First-principles data

WC run on AgHg3 [Pmm2] (remark: doubtful: it relaxed to a cell whose proportions differ from the given one's by over 8%) finished: cell volume per atom = 19.0 Å³/atom
BEEF-vdW run on ordered AlP0.375Sb0.625 [P3m1] finished: heat of formation = -0.25 eV/atom
r2SCAN run on Nb2AlW12 [I4/m], +1.5% shear strain between [110] and [001] finished: mean nearest-neighbour distance = 2.719 Å, shortest Nb nearest-neighbour distance = 2.744 Å, longest Nb bond length in the first coordination shell = 3.235 Å
HSE06 run on ordered CdSnS1.5Se0.5 [R-3m] (remark: doubtful: it includes the strain energy of another functional's geometry) finished: heat of formation = -0.46 eV/atom